DFT results

## SiTi [Pnma, #62], one I atom captured by the Si monovacancy
RPBE on rescaled r2SCAN geometries results
remark: not checked against measurements; the lowest interstitial has a host atom off its site, which may take a high barrier to reach; in the undisturbed crystal it would dissolve less, bind to vacancies much more strongly and perhaps move faster; the small cell strains the interstitial, raising its energy
base-10 logarithm of the number of vacancies per host atom needed to bind half of the iodine atoms at 100 °C: -81.2
base-10 logarithm of the number of vacancies per host atom needed to bind half of the iodine atoms at 400 °C: -44.9
base-10 logarithm of the number of vacancies per host atom needed to bind half of the iodine atoms at 800 °C: -28.1